Calculated properties

At the RPBE level, GeSi5N8 (I-4) shows a theoretical minimum direct band gap of 4.035 eV.

According to optB88-vdW, a two-dimensional structure of MoO2Br2 (+0.5% equibiaxial in-plane strain) has an IP of 6.74 eV.